Computed values

1. CsCl-type LiAg, +2% isotropic strain within the (110) plane: r²SCAN calculated Eg 0.00 eV
2. HgZnSTe (space group #160): r²SCAN (remark: doubtful: the gap is so narrow that the bands may be crossed or inverted) calculated Eg 0.07 eV